According to r2SCAN+rVV10, a free-standing (001) slab of polar orthorhombic (Pca21) Hf0.5Zr0.5O2 with 6 cation layers (c-axis polarization, plane-by-plane Hf/Zr alternation, 1 extra F⁻ on the + surface and as many extra H⁺ on the − surface per 26 Å² cell) (remark: not checked against measurements) has a cation Bader charge averaged over cation layer 1 (layer 1 at the positive polar face) of 2.64 e, a cation Bader charge averaged over cation layer 2 (layer 1 at the positive polar face) of 2.67 e, a cation Bader charge averaged over cation layer 3 (layer 1 at the positive polar face) of 2.67 e, a cation Bader charge averaged over cation layer 4 (layer 1 at the positive polar face) of 2.67 e, a cation Bader charge averaged over cation layer 5 (layer 1 at the positive polar face) of 2.67 e and a cation Bader charge averaged over cation layer 6 (layer 1 at the positive polar face) of 2.62 e.
At the r2SCAN+rVV10 level, an M-phase (P21/c) ZrO2 (111) film with 2 layers of metal ions and vacuum on both sides (clean slab) (remark: not checked against measurements) shows a mean Bader charge of the cations in cation layer 1, counted inward from the surface and averaged over the two faces of 2.63 e.
According to r2SCAN+rVV10, an M-phase (P21/c) HfO2 (001) film with 6 layers of metal ions and vacuum on both sides (H2O uptake: 3 per 26 Å² per face) (remark: not checked against measurements) has a mean Bader charge of the cations in cation layer 1, counted inward from the surface and averaged over the two faces of 2.66 e, a mean Bader charge of the cations in cation layer 2, counted inward from the surface and averaged over the two faces of 2.65 e and a mean Bader charge of the cations in cation layer 3, counted inward from the surface and averaged over the two faces of 2.65 e.